First-principles data

Q: What does r²SCAN give for SmBi2O4Cl [#123]?
A: The m*_DOS (electrons) is 0.31 mₑ, the NC (300 K) is 4.3e+18 cm^-3, the splitting between the lowest and second-lowest conduction bands is 2.27 eV, the hole mass is 1.1 mₑ, the mdh* is 2.2 mₑ and the hole effective density of states (Nv) at 300 K is 8.1e+19 cm^-3.

Task: estimate the r²SCAN result for Sc5Se2 [C2/c].
Answer: real part of the dielectric constant at a wavelength of 633 nm -0.47 and imaginary permittivity ε″ at 633 nm 12

Q: What does r²SCAN give for La2GaSi [#11]?
A: The La 5d partial density of states at the Fermi level per eV per La atom is 0.58, the La 4f partial density of states at the Fermi level per eV per La atom is 0.050, the Ga 4s partial density of states at the Fermi level per eV per Ga atom is 0.006, the Ga 4p partial density of states at the Fermi level per eV per Ga atom is 0.16 and the Si 3p partial density of states at the Fermi level per eV per Si atom is 0.090.

Q: What does r²SCAN give for Ti2V2Mo [#12]?
A: The DOS at the Fermi level is 1.25 per eV per atom.

Task: estimate the r²SCAN result for ScFe4In [#216].
Answer: real part of the dielectric constant at a wavelength of 633 nm -4.5 and imaginary permittivity ε″ at 633 nm 18

Q: What does r²SCAN give for Sr2CeCu2S5 [C2/m]?
A: The average net Bader charge per Sr atom is 1.55 e, the average net Bader charge per Ce atom is 1.89 e, the average net Bader charge per Cu atom is 0.47 e and the average net Bader charge per S atom is -1.19 e.

Q: What does r2SCAN+rVV10 give for Cs2Y2PaS6 [#12]?
A: The first-neighbor distance r(Pa–S) is 2.74 Å, the first-neighbor distance r(Y–S) is 2.75 Å and the first-neighbor distance r(Cs–S) is 3.50 Å.

Q: What does GW (G0W0@r2SCAN) give for Ag2MgSiSe3S [#8]?
A: The computed minimum direct band gap is 2.24 eV, the QP weight at the VBM is 0.77, the QP renormalization factor Z_CBM is 0.80, the computed Eg^SOC is 2.19 eV and the computed smallest direct gap including spin–orbit coupling (SOC) is 2.22 eV.

Q: What does HSE give for AgAuBr2F3 [#2]?
A: The computed E_gap is 1.5 eV.

Q: What does HSE give for VMoO5 [#1]?
A: The computed E_gap is 1.9 eV.
In experiments on VMoO5 (P4/n), the optical gap is 0.9 eV (direct allowed extrapolation, lower of two edges, photoacoustic spectroscopy).

Q: What does r²SCAN give for CaLaMg [#129]?
A: The average net Bader charge per Ca atom is 1.04 e, the average net Bader charge per La atom is 0.33 e and the average net Bader charge per Mg atom is -1.37 e.

Task: estimate the r²SCAN result for BaCd [Pm-3m].
Answer: real part of the dielectric constant at a wavelength of 633 nm -2.1 and imaginary permittivity ε″ at 633 nm 13

Task: estimate the r²SCAN result for Nb6IrGa [Pm-3].
Answer: computed Eg^SOC 0.00 eV

Q: What does r2SCAN+rVV10 give for Tl2Cu3(AsF6)F6 [#166]?
A: The formation energy is -2.0 eV per atom.

Task: estimate the r²SCAN result for HfCu4Si2 [#136].
Answer: Im ε_inter at ħω = 3 eV 14 and Im ε_inter at ħω = 5 eV 9.8

Q: What does r²SCAN give for K2Zn3F8 [#12]?
A: The cell volume per atom is 15 Å³ per atom.